Calculated properties

| crystal | system | method | remark | result |
|---|---|---|---|---|
| gaseous Mg(tBu)Cl | name: (tert-butyl)chloromagnesium | G0W0@ωB97X-D3(BJ)//ωB97X-D3(BJ) | not checked against measurements | electron binding energy of occupied level 8, numbered downward from the highest with degenerate levels taken together 15.5 eV; electron binding energy of occupied level 9, numbered downward from the highest with degenerate levels taken together 17.8 eV; electron binding energy of occupied level 10, numbered downward from the highest with degenerate levels taken together 22.2 eV; electron binding energy of occupied level 11, numbered downward from the highest with degenerate levels taken together 23.8 eV; electron binding energy of occupied level 12, numbered downward from the highest with degenerate levels taken together 24.9 eV |
| gaseous Ga(CF3)3 | name: tris(trifluoromethyl)gallium | G0W0@ωB97X-D3(BJ)//ωB97X-D3(BJ) | not checked against measurements | electron binding energy of occupied level 8, numbered downward from the highest with degenerate levels taken together 20.7 eV; electron binding energy of occupied level 9, numbered downward from the highest with degenerate levels taken together 23.8 eV; electron binding energy of occupied level 10, numbered downward from the highest with degenerate levels taken together 28.5 eV; electron binding energy of occupied level 11, numbered downward from the highest with degenerate levels taken together 38.4 eV; electron binding energy of occupied level 12, numbered downward from the highest with degenerate levels taken together 41.0 eV |
| gaseous Al(O2CH)3 | name: tris(formato)aluminium | G0W0@ωB97X-D3(BJ)//ωB97X-D3(BJ) | not checked against measurements | electron binding energy of occupied level 8, numbered downward from the highest with degenerate levels taken together 17.8 eV; electron binding energy of occupied level 9, numbered downward from the highest with degenerate levels taken together 17.9 eV; electron binding energy of occupied level 10, numbered downward from the highest with degenerate levels taken together 21.1 eV; electron binding energy of occupied level 11, numbered downward from the highest with degenerate levels taken together 21.7 eV; electron binding energy of occupied level 12, numbered downward from the highest with degenerate levels taken together 31.1 eV; electron binding energy of occupied level 13, numbered downward from the highest with degenerate levels taken together 34.7 eV |
| gaseous InHFCl | name: chlorofluorohydridoindium | G0W0@ωB97X-D3(BJ)//ωB97X-D3(BJ) | not checked against measurements | electron binding energy of occupied level 8, numbered downward from the highest with degenerate levels taken together 24.4 eV; electron binding energy of occupied level 9, numbered downward from the highest with degenerate levels taken together 26.1 eV; electron binding energy of occupied level 10, numbered downward from the highest with degenerate levels taken together 26.4 eV; electron binding energy of occupied level 11, numbered downward from the highest with degenerate levels taken together 34.8 eV |
| gaseous In(C5Me5) | name: (pentamethylcyclopentadienyl)indium | G0W0@ωB97X-D3(BJ)//ωB97X-D3(BJ) | not checked against measurements | electron binding energy of occupied level 8, numbered downward from the highest with degenerate levels taken together 14.4 eV; electron binding energy of occupied level 9, numbered downward from the highest with degenerate levels taken together 14.5 eV; electron binding energy of occupied level 10, numbered downward from the highest with degenerate levels taken together 15.1 eV; electron binding energy of occupied level 11, numbered downward from the highest with degenerate levels taken together 15.1 eV; electron binding energy of occupied level 12, numbered downward from the highest with degenerate levels taken together 16.6 eV; electron binding energy of occupied level 13, numbered downward from the highest with degenerate levels taken together 19.6 eV |